DFT results

(O2)_i in a-GaZnO (Ga:Zn = 1:1), relative to O2 gas with EF at the conduction band minimum, for a void-adjacent site whose q = 0 configuration is triplet O2 with neither O metal-bound
functional: HISS
remark: a learned potential made the glass; not checked against measurements, and a related check on crystals missed; without dispersion; one site in one model
E_f (q = 0): 0.72 eV
E_f (q = -1): -0.67 eV
E_f (q = -2): -2.10 eV

CH3CH2C_ads → CH3CHC_ads + H_ads on silicon-terminated NiSi2(111)
functional: r2SCAN+rVV10//rev-vdW-DF2
remark: not checked against measurements
ΔE_rxn (species adsorbed separately): -0.19 eV